Computed values

an SnS-type monolayer of PbSnSeTe (Sn and Se above, Pb and Te below), relaxed from a polar start by DFT (PBEsol) (remark: not checked against measurements) => armchair lattice constant 4.535 Å, zigzag lattice parameter a_zz 4.388 Å, thickness from atomic positions (z_max − z_min) 3.00 Å, in-plane polar displacement of the cations along the armchair (AC) direction 0.230 Å, in-plane electric polarisation (P_2D) 182 pC/m, V(top vacuum) − V(bottom vacuum) -0.285 V